Calculated properties

Compound  Space group  Method  Computed band gap, with any spin-orbit shift, less the depth of the self-trapped hole's level [eV]
Na2Ba2(O2)3  P21/c  derived from HSE06, and from the study of self-trapping (r2SCAN, with the carrier's self-interaction removed), with any spin-orbit correction  2.22
triclinic (H3O)2(N2O4)(NO3)2  P-1  derived from HSE06, and from the study of self-trapping (r2SCAN+rVV10, with the carrier's self-interaction removed), with any spin-orbit correction  1.59
triclinic Cs6SbTe5O11F7  P1  derived from HSE06, and from the study of self-trapping (r2SCAN+rVV10, with the carrier's self-interaction removed), with any spin-orbit correction  1.59
Zn2Ta2NF11  I4/mmm  derived from HSE06, and from the study of self-trapping (r2SCAN, with the carrier's self-interaction removed), with any spin-orbit correction  2.02
orthorhombic Rb4NaVWO4F8  Pmm2  derived from HSE06, and from the study of self-trapping (r2SCAN+rVV10, with the carrier's self-interaction removed), with any spin-orbit correction  2.02
monoclinic Cd2(C4H3O2N2)2(C2O4)·2H2O  P2_1/c  derived from HSE06, and from the study of self-trapping (r2SCAN+rVV10, with the carrier's self-interaction removed), with any spin-orbit correction  3.07
monoclinic Sr5H2Si2O8  P2_1/c  derived from HSE06, and from the study of self-trapping (r2SCAN, with the carrier's self-interaction removed), with any spin-orbit correction  1.09
orthorhombic Rb31Ga(BF4)2Br24Cl6  Cmm2  derived from HSE06, and from the study of self-trapping (r2SCAN+rVV10, with the carrier's self-interaction removed), with any spin-orbit correction  1.72